DFT results

With PBEsol, we obtain for MnFe2Co3 (P2/m) a Debye temperature derived from elastic moduli of 624.4 K. With PBEsol+DMFT, we obtain for Ge2MnSe4 (R-3m) (at 2 GPa) a largest persistent d-electron local moment in the paramagnet of 3.846 Bohr magnetons and an instantaneous d-shell moment (maximum over sites) of 3.978 Bohr magnetons. With r²SCAN, we obtain for SrCuGe (P63/mmc) (+1.6% biaxial strain in the (11-20) plane, other dimensions held) a mean nearest-neighbour distance of 2.741 angstrom, a shortest center-to-vertex distance in the Ge coordination polyhedron of 2.421 angstrom and a longest Ge bond length in the first coordination shell of 2.431 angstrom. Calculations on Ti4TaW3Al2 (P4mm) with PBEsol yield a formation energy from the elements of -0.19 eV atom⁻¹. With r²SCAN, we obtain for Tl2HfBr2I4 (C2/m) a harmonic average of the effective mass of holes over crystal directions of 1.259 mₑ. Calculations on K2InBiIBr5 (P1) with PBEsol yield an average electron effective mass of 0.36 mₑ. With r²SCAN, we obtain for Pb2SSe2Te (P3m1) (remark: doubtful: it includes the strain energy of another functional's geometry) a formation energy from the elements of -0.16 eV atom⁻¹. With PBEsol, we obtain for B2NP (P-4m2) a computed band gap of 1.02 eV.